Simulation summary

HSE06 predicts that CrOsO4 (I41md) has an Eg^HSE06 of 0.92 eV.

r²SCAN+rVV10 predicts that K3Ni2O4 (Cmcm, orthorhombic) (remark: the magnetic order is undecided) has a magnetic moment per atom of 0.11 Bohr magnetons per atom.

r2SCAN gives hafnon (hafnium(IV) silicate) a mass per unit volume of 6.97 g/cc, a ΔE vs. competing phases of -41 meV atom⁻¹ and an E_coh per atom of 7.19 eV/atom. Experimentally, it has a density of 7 g/cm³ (tetragonal, 298 K).

HSE06 predicts that K2NbO3(OH) (Cm, monoclinic) has a calculated Eg of 3.09 eV.